Calculated properties

r²SCAN+rVV10 run on bare InP(110), surface In atom (bonded to 3 P, and to In of the adsorbate; level with the adsorbate-free surface's top heavy atom) beside reacted InMe3 (split into C2H6In (on In and P) and CH3 (on P)), coverage 0.68 per nm² (remark: other products may be lower) finished: In-P bond length (min) = 2.60 angstrom, largest bond length d(In–P) = 2.69 angstrom, d(In_surf–In_ads) = 2.87 angstrom
PBEsol on r²SCAN+rVV10 geometries run on Gd in place of Hf at the 180° domain wall on (110) in polar orthorhombic (Pca21) Hf0.5Zr0.5O2, with the tetragonal pattern reversed and the polar layers in register, cations ordered in planes that alternate along c, charge -1, defect at (0, 0, 0) of the non-polar parent's cell, one defect per 74 Å² of wall (remark: not checked against measurements; uncorrected for its images' field, which can attract the wall) finished: domain-wall binding energy of the defect (positive = bound) = 0.046 eV, absolute energy difference between the two domains = 0.001 eV
r²SCAN+rVV10 on rev-vdW-DF2 geometries run on clean Ni(111), ordered monolayer of C6H6O (R-OH → RO* + ½ H2, R = phenyl), packing density 3.21 molecules/nm², 1 per supercell (remark: not checked against measurements) finished: ΔE_rxn per molecule (vs uncoated surface + gas, negative if favourable) = -1.18 eV, substrate work function before coating = 5.01 eV
r²SCAN+rVV10 run on one adsorbed Ta atom on an Ru(10-10) substrate (remark: this method missed its lab check on barriers; the slab's magnetism may be an artefact) finished: hopping diffusion barrier E_hop along the lowest-barrier direction = 0.322 eV, activation energy for adatom hopping in the second easiest direction = 1.512 eV, activation energy for adatom exchange with a surface atom = 1.800 eV
PBEsol on HSE06 geometries run on monoclinic HfO2 (P21/c, monoclinic), (Cu(i)–In(Hf)) defect complex, charge -1, spin 1/2, about C1 symmetry, nucleus: In with 7 O at 2.16 to 2.34 Å and 1 Cu at 2.58 Å, part of the defect, 2.58 Å from the atom with the most spin (remark: this charge is never the stable one) finished: quadrupolar coupling constant CQ of ¹¹⁵In = -79.3 MHz, net spin within the atom's Voronoi cell = 0.003 electrons
rev-vdW-DF2//r²SCAN+rVV10 run on BF3 adsorbed on monolayer WSe2 (freestanding), undissociated, 0.66 molecules/nm² (remark: not checked against measurements) finished: binding energy to the surface (negative if bound) = -0.19 eV
HSE run on monoclinic ZrO2, (Cl(O)–C(O)) defect complex, charge -2, spin 1/2, on the O site with 4 Zr at a mean 2.21 Å and the O site with 3 Zr at a mean 2.09 Å, about C1 symmetry, nucleus: Zr with 7 O at 2.02 to 2.31 Å, 3.27 Å from the atom with the most spin (remark: not checked against measurements) finished: e²qQ/h (⁹¹Zr) = -20.0 MHz, electric field gradient asymmetry parameter = 0.87
r²SCAN+rVV10 on r²SCAN geometries run on interstitial Pb in a-SiN:H with 20 at.% H, electron chemical potential at midgap (remark: not checked against measurements; the glass is a bond-switching model; no lower charge was tried; the guest binds to a flaw of the glass in some cells) finished: equilibrium charge state = 0.00 e
PBE0-D3(BJ)//ωB97X-D3(BJ) run on gas-phase reaction Mo(cyclo[CH2CHCHCHCHCHCH])(CO)2 + B(OH)(OSiH3)2 → MoH(cyclo[CH2CHCHCHCHCHCH])(OB(OSiH3)2)(CO)2, second reactant: a molecular model of boron's hydroxyl; surface modeled: silica (remark: not checked against measurements) finished: activation enthalpy at 298 K relative to the separated reactants on the singlet surface = -1.7 kJ/mol
r²SCAN+rVV10 run on bare wurtzite ZnO(10-10), reaction Ti(OiPr)4 → Ti(OiPr)3* + OiPr* (dissociative adsorption), 1.34 nm² cell (remark: crowded by its periodic images) finished: d(Ti–O) at the TS (bond formed) = 1.79 angstrom, d(O–Zn) at the TS (bond formed) = 2.03 angstrom, transition-state interatomic distance of the Ti–O bond broken in the reaction = 2.79 angstrom, νi(TS), lower bound = 64 cm^-1
rev-vdW-DF2 run on antiparallel bilayer CdCl2 with AbC AcB stacking, stacking notation starts at the bottom, capitals mark anions (remark: not checked against measurements) finished: vertical separation between the closest atomic planes of neighboring layers = 2.963 angstrom, electrostatic potential of the top vacuum region relative to the bottom one = -6.5 mV, interlayer shear frequency ωS in the rigid-layer model = 16.2 cm^-1, layer-breathing phonon frequency with the layers treated as rigid = 31.1 cm^-1, V_top − V_bottom (mean electrostatic potential at each layer's atoms) = -6.7 mV
rev-vdW-DF2 run on β-Si3N4(0001) covered with NH2 (6.0 nm⁻²) and NH (6.0 nm⁻²), band of the bend of NH bonded to two Si (the lower in wavenumber of 2 such; one mode per cell) at the reacting site after the step N-H* + N-Hf(NH2)3* → (N)2Hf(NH2)2* + NH3 (earlier: HfCl4 binds at N-H and loses Cl as HCl, then NH3 replaces the grafted group's Cl with NH2, releasing HCl (three times)), lateral cell size 1.5 nm² (remark: not checked against measurements; the product may have lower forms; less sure, as it couples to atoms that were held) finished: infrared intensity I⊥ (per cell, field perpendicular to the surface plane) = 3.8 km/mol
r²SCAN+rVV10 on rescaled r²SCAN geometries run on ZrN (Fm-3m, cubic), P bound to the Zr vacancy, P uptake from PH3 with H2 evolution, at a site bordered by 1 N, counting the cost of creating the vacancy by moving one Zr to its elemental phase (remark: not checked against measurements) finished: E_sol (no ZPE) = 5.61 eV, ΔE_sol (with r2SCAN ZPE correction) = 5.43 eV
HSE06 on r²SCAN geometries run on amorphous In-Zn-O with In:Zn = 1:1, H on metal at interstitial H (charge -1) (remark: such values missed their lab check, which had only other elements; a learned potential made the glass; some sites may ionize in a larger cell; some sites aren't minima in HSE06; some sites include a lasting rearrangement of the glass; most sites probably have a lower form) finished: ⟨abs(C_Q)⟩ of ²H over 9 sites bonded to 1 In and 1 Zn = 0.069 MHz, ⟨abs(C_Q)⟩ of ²H over 3 sites bonded to 1 In and 2 Zn = 0.052 MHz, size of the quadrupole coupling C_Q of ²H, mean over the 5 sites where it's bonded to 2 Zn = 0.054 MHz
HSE06 on r²SCAN geometries run on amorphous InGaZnO4 generated with a cooling rate of 3 K/ps, O atom (bonded to 2 Ga and 1 Zn; 3.51 Å from the defect) at interstitial H (charge -1; as a hydroxyl; nearest metals Ga at 2.4 Å, Ga at 2.4 Å, Zn at 2.6 Å, Ga at 3.2 Å and Ga at 3.3 Å) (remark: such values missed their lab check; a learned potential made the glass; it may ionize in a larger cell; metals trap two of the electrons, and in HSE06 such forms are almost never as stable as charge +1) finished: ¹⁷O QCC (C_Q) = 5.69 MHz
r²SCAN run on interstitial B at the coincidence interface of Al3Sc(111) with Si-terminated 3C-SiC(111), one solute atom per 1.16 nm², matched at 4:13 surface cells, rotated by 13.9°, SiC strained by 4.1% and 4.1% (remark: this method missed its lab check; an idealized interface, with no sites tried inside the SiC; the conductor would break within itself first) finished: Rice-Wang strengthening energy per solute atom (positive = strengthening, negative = embrittling), solute remaining on the Al3Sc surface = 0.12 eV, ΔW_sep/A, solute on the Al3Sc fracture surface = 0.02 J/m^2
harmonic transition-state theory on RPBE//rev-vdW-DF2 run on elementary step Al(CH3)2Cl* → Al(CH3)2* + Cl* on Al3Ta(110) (Al termination) with N(CH3)2 pre-adsorbed at 3.6 per nm², simulation cell of 1.4 nm² in the surface plane (remark: the layer rearranges into a higher form than its reference, and a lower one may exist; may be too fast, as any rise to the separated fragments isn't counted; the reactant is unbound in this method, so this means little) finished: 200 °C forward rate constant, log10(k/s⁻¹) = 9.0, 300 °C forward rate constant, log10(k/s⁻¹) = 9.8, 400 °C forward rate constant, log10(k/s⁻¹) = 10.4
r²SCAN ΔSCF on r²SCAN+rVV10 geometries run on hydroxylated hexagonal La2O3(0001) surface at a coverage of 10.0 OH nm⁻², B atom (in B2H6; bonded to 4 H) of reacted B2H6 (rearranged), 0.83 nm⁻² coverage (remark: its lab check passed, but had no case like this; one of several forms of this termination; the surface is metastable, as it has a lower form; other products may be lower; a little less sure, as it converged slowly) finished: EB(B 1s) (adsorbate-free surface E_vac = 0, calibrated to one experimental line) = 192.06 eV
r²SCAN run on α-quartz SiO2, (Hf(Si)–F(O)) defect complex, net spin moment: 0 μB for charge +1, 1 μB for charge 0, metastable defect configuration for charge 0 (remark: it has rearranged away from the named sites; one charge is never the lowest (negative U); other motions may carry the capture; one vibration describes it poorly; from an extrapolated curve; such barriers missed their lab check, and real ones can be far lower) finished: hole capture barrier from Marcus theory (initial charge state 0) = 1.98 eV
RPBE run on SrF2 (Fm-3m), fluorite-type structure finished: unit-cell parameter a = 5.965 angstrom; vs lab value: a = 5.78 Å
r²SCAN+rVV10//rev-vdW-DF2 run on the reaction HI* → H* + I* on Si-terminated MnP-type RhSi(011) (axes b < a < c) precovered with 8.8 I per nm², 1.58 nm² cell (remark: the same calculation in rev-vdW-DF2 missed its lab check on clean surfaces' barriers; the barrier may be too high, as the path starts above the reactants' lowest state; the barrier may be too low, as DFT didn't follow the whole path) finished: activation energy from the adsorbed reactant = 1.24 eV, transition-state energy referenced to the vapor-phase reactant = 0.90 eV
transition-state theory on rev-vdW-DF2//r²SCAN+rVV10 run on otherwise H-terminated Si(110), reaction C2H4(g) → C2H4* (addition to dangling bonds; one C atom bonds to each site) at two top atoms that face each other across a trough (bare Ge and bare Ge), 1.25 nm² slab cell (remark: r2SCAN+rVV10 missed its lab check on barriers) finished: log10 k_ads→TS (k in s⁻¹) at 800 °C = 12.2, log10 k_ads→TS (k in s⁻¹) at 1000 °C = 12.3
r²SCAN run on trigonal YOF, Se(O) finished: no. of unpaired electrons for defect charge -3 = 1, no. of unpaired electrons for defect charge -4 = 0.0, Se local moment for q = -1 (PAW sphere) = 0.00 μB, Se local moment for q = -3 (PAW sphere) = 0.00 μB
B2GP-PLYP-D3(BJ)//ωB97X-D3(BJ) run on gas-phase dissociative ionization e⁻ + RhCp(vtms) → RhCp + SiMe3(vinyl)⁺ + 2 e⁻, vtms: vinyltrimethylsilane (remark: not checked against measurements) finished: thermochemical onset at 0 K = 11.84 eV
rev-vdW-DF2 run on subsurface interstitial F under the Co/Si-terminated CoSi2(110) surface, 1.2 F atoms/nm², most stable site 2.15 to 4.3 Å deep (remark: this method missed its lab check on pure metals) finished: ΔE_abs = E(host + F) + ½ E(H2, gas) − E(host) − E(HF, gas) = 2.38 eV, relative energy (on-surface fluorine taken as zero) = 3.58 eV
r²SCAN with half a core hole run on amorphous In-Ga-Zn oxide (In:Ga:Zn = 1:2:1), O atom (neighbours Ga at 1.95 Å (which has 4 O), Ga at 1.95 Å (4 O), In at 2.25 Å (5 O), Zn at 2.32 Å (4 O); 1.58 Å from the defect) at an O vacancy (charge +2; the missing O was bonded to 1 In, 1 Ga and 1 Zn; nearest metals Ga at 1.9 Å, Zn at 2.1 Å, In at 3.0 Å, In at 3.1 Å and In at 3.4 Å), 1 eV broadening, energy scale calibrated to ZnO's measured peak (remark: not checked against measurements; a learned potential made the glass; the structure isn't a minimum in HSE06; includes a lasting rearrangement of the glass) finished: absolute height of the 1st of 3 peaks in the oxygen K-edge absorption spectrum = 1.41 Mb, O K-edge absorption cross section at the 2nd of 3 peaks = 1.10 Mb, O K-edge NEXAFS cross section at the 3rd of 3 maxima = 0.53 Mb
a collision-limit estimate on CCSD(T)//PBE0-D3(BJ) run on gas-phase reaction VCl3Br → VCl3 + Br (remark: not checked against measurements; the program warned about an electronic state) finished: maximum possible log10 k∞ at 200 °C, k∞ in s⁻¹ = -9.8, maximum possible log10 k∞ at 300 °C, k∞ in s⁻¹ = -5.2, maximum possible log10 k∞ at 400 °C, k∞ in s⁻¹ = -1.9
RPBE//rev-vdW-DF2 run on CH3NC(CH)N* → CH3NCCH* + N* on Al/Cu-terminated θ-CuAl2(101) (remark: not checked against measurements; the surface itself rearranges) finished: reaction energy for separately adsorbed reactants and products = 0.77 eV
rev-vdW-DF2 run on OH-terminated 4H-SiC(0001), one OH per outermost Si atom, ordered monolayer of the silanetriol C6H8O3Si (O-H* + R-Si(OH)3 → O-Si(OH)2R* + H2O, R = phenyl), packing density 4.07 molecules/nm², 2 per supercell (remark: on the hexagonally stacked one of this polytype's two terraces; the silanes aren't cross-linked) finished: mean number of surface anchoring bonds = 1 per molecule, mean molecule–substrate silicon–oxygen bond distance = 1.67 angstrom
transition-state theory on r²SCAN+rVV10 with PBEsol's prefactor run on single antimony adatom at an A-type step, with its square microfacet, on Pt(111) (remark: this method missed its lab check on barriers; the slab's magnetism may be an artefact) finished: interlayer mass-transport rate per path, hopping mechanism, downward, at 25 °C = 81 s⁻¹, interlayer mass-transport rate per path, hopping mechanism, downward, at 100 °C = 10000 s⁻¹, interlayer mass-transport rate per path, hopping mechanism, downward, at 250 °C = 2.5e+06 s⁻¹, interlayer mass-transport rate per path, hopping mechanism, downward, at 400 °C = 5.2e+07 s⁻¹
r²SCAN+rVV10 run on initially clean rutile SnO2(110) with 0.8 O atoms per nm² each replaced by 2 F atoms, lateral cell area of 1.29 nm² (remark: from a provisional projection; sensitive to the slab's thickness) finished: initial-state average ICOHP of the back bonds to O left unbroken, for surface Sn that gains 1 added F neighbours = -4.54 eV, final-state average ICOHP of the unbroken back bonds to O of surface Sn atoms having 1 added F neighbours = -4.69 eV
r²SCAN on HSE06 geometries run on wurtzite AlN (P63mc), Li on Al's site next to a vacancy of N, charge +2, spin 1/2, about Cs symmetry, nucleus: N with 4 Al at 1.89 to 1.90 Å, 2.9 Å from the atom with the most spin, mean of 2 alike finished: ¹⁴N quadrupole coupling constant e²qQ/h = 0.32 MHz, net spin within the atom's Voronoi cell = 0.052 electrons